DFT results

interstitial O near the interface of SiO₂ with the ±c faces of 4H-SiC (3.9 Å into the amorphous SiO₂ from interface 2, the C face, (0001̄), of 4H-SiC against SiO₂, bonded to 2 Si at charge 0, bonded to 2 Si at charge -2) was studied in TASK (remark: one site in one model; its rebonding leaves an atom further out short of a bond; the defect moves or rebonds away from this site; the same calculation in HSE06 missed its lab check), where its trap energy E_T − E_V for the 0/-1 transition, with E_V of 4H-SiC equals 0.01 eV.